W on Hf's site in HfO2 (Pca21) (charge -3, spin 1/2, about C1 symmetry, nucleus: W with 5 O at 2.03 to 2.32 Å and 1 Hf at 2.92 Å, part of the defect and with the most spin) was studied in DFT-HSE06 (remark: transition-metal guests' couplings missed their lab check; the electron may be partly the host's own; the orbital term is left out, and may be large; the isotropic part lacks core polarization; in a test radical the isotropic part was over 25% off the all-electron value), where its axial ¹⁸³W hyperfine coupling b (A∥ = a + 2b) equals -24.1 MHz.

The Sc-Si pair (Sc_Si–Si_C) in 4H-CSi (P63mc, no. 186) (4H polytype, charge 0, spin 1/2, on the quasi-cubic site of C and the quasi-cubic site of Si, about C3v symmetry, nucleus: Sc with 4 C at 2.07 to 2.28 Å and 4 Si at 2.53 to 2.63 Å, part of the defect, 2.53 Å from the atom with the most spin) was studied in r2SCAN on HSE06 geometries (remark: transition-metal guests' couplings missed their lab check), where its isotropic ⁴⁵Sc hyperfine coupling a equals 68.6 MHz and its axial ⁴⁵Sc hyperfine coupling b (A∥ = a + 2b) equals 27.9 MHz.

Within harmonic transition-state theory on RPBE//rev-vdW-DF2, Ni(cyclo-CCHCHCHCH)(NO)* → Ni(NO)* + cyclo-CCHCHCHCH* on Ni(111) (remark: a ligand is bound by another atom than usual; an adsorbate's ring lies on the surface, and has nearly left its metal; close to its periodic image, so may depend on the cell's size) is found to have a log10 of the forward rate constant in s⁻¹ (200 °C) of 0.5, a log10 of the forward rate constant in s⁻¹ (300 °C) of 2.6 and a log10 of the forward rate constant in s⁻¹ (400 °C) of 4.1.

Within PBE0-D3(BJ)//ωB97X-D3(BJ), the reactant complex of the gas-phase ligand exchange IrCl3 + SiH(CH3)3 → IrHCl2 + SiCl(CH3)3 (triplet) (remark: not checked against measurements; strong spin-orbit coupling is left out) is found to have an enthalpy at 298 K relative to the separated reactants of -141.8 kJ/mol.

Within r2SCAN+rVV10, the band of the antisymmetric C-H stretch of CH3 bonded to Al (8 modes per cell) at the reacting site after the step O-SiMe3* + Al2Me6 → O-Al2Me5* + SiMe4 (earlier: SiMe3(NMe2) binds at O-H and loses NMe2 as HNMe2) on α-cristobalite SiO2(101) with 4.9 single silanols per nm² (1.6 nm² cell) (remark: the product may have lower forms) is found to have a mean length of the stretching bonds of 1.096 Å and a Cartesian force constant between the bond's two atoms (along the bond) of 29.6 eV/Å².

interstitial O at the coincidence interface of Pnma NiSi(010) with two sheets of graphene (one solute per 1.13 nm² of interface, 4:21 surface-cell match, rotation angle 12.6°, graphene under 2.4% and 1% in-plane strain) was studied in r2SCAN+rVV10 (remark: not checked against measurements; an idealized interface, with no sites tried inside the graphene), where its free-surface segregation energy from its most stable form, which pushes one Ni off its site into an interstice, in bulk NiSi (negative if bound) (solute on the NiSi fracture surface) equals -3.70 eV.

Within HSE06 on r2SCAN geometries, an O atom (bonded to 3 In; 2.14 Å from the defect) at interstitial H (charge -1; as a hydroxyl; nearest metals Ga at 2.5 Å, In at 2.6 Å, In at 2.6 Å, Ga at 2.6 Å and In at 3.1 Å) in amorphous In-Ga-Zn-O (In:Ga:Zn = 3:1:1) (remark: such values missed their lab check; a learned potential made the glass; metals trap two of the electrons, and in HSE06 such forms are almost never as stable as charge +1) is found to have a quadrupole coupling C_Q of ¹⁷O of 4.44 MHz.

The Sc-vacancy pair (Sc_Mg–V_O) in periclase (MgO) (most stable geometry for each charge state) was studied in DFT-r2SCAN (remark: not checked against measurements), where its lowest principal value of the elastic dipole (positive if it expands the crystal) (charge +1, Fermi level at the valence band top) equals 6.4 eV, its middle principal value of the elastic dipole (positive if it expands the crystal) (charge +1, Fermi level at the valence band top) equals 6.4 eV and its highest principal value of the elastic dipole (positive if it expands the crystal) (charge +1, Fermi level at the valence band top) equals 7.1 eV.

the reaction CCHCHCHCCHCHC* → CHCHCCHCHC* + CHC* on Pt(111) was studied in harmonic transition-state theory on RPBE//rev-vdW-DF2, where its log10 of the forward rate constant in s⁻¹ (200 °C) equals 1.9, its log10 of the forward rate constant in s⁻¹ (300 °C) equals 4.0, its log10 of the forward rate constant in s⁻¹ (400 °C) equals 5.4 and its log10 of the backward rate constant in s⁻¹ (300 °C, per site at unit coverages) equals 7.3.

Within DFT-r2SCAN, an O vacancy with added H and F near the a-SiO2/a-InGaZnO4 interface (within non-crystalline InGaZnO4, 1.2 Å from interface no. 2) (remark: one site in one model; shallow levels aren't counted) is found to have a stable charge across the gap of amorphous InGaZnO4 of 2 e.

Within r2SCAN+rVV10, the reaction Hf-O + H2 → Hf-H + H-O of one molecule with one Hf-O bond in amorphous HfAl2O5 (at one 2.09 Å bond picked for a low transition state, with the attacked Hf bonded to 6 O, and the leaving O to 2 Al and 1 Hf at angles of 99° and 111° to the bond) (remark: not checked against measurements; a learned potential made the glass; the search is unsure in glasses with a metal) is found to have an energy of the molecule beside the bond before it reacts (relative to the free gas and the empty glass) of 0.77 eV.

A Ga atom (bonded to 5 O; to 4 O without the defect; 2.37 Å from the defect) at interstitial H (charge +1; as a hydroxyl; nearest metals Ga at 2.4 Å, Zn at 2.6 Å, In at 3.0 Å, Ga at 3.1 Å and Zn at 3.3 Å) in amorphous In-Ga-Zn oxide (In:Ga:Zn = 1:3:2) was studied in DFT-r2SCAN (remark: such values missed their lab check; a learned potential made the glass; the sign means little, as η is near 1), where its quadrupole coupling C_Q of ⁷¹Ga equals 13.4 MHz and its field-gradient asymmetry η equals 0.98.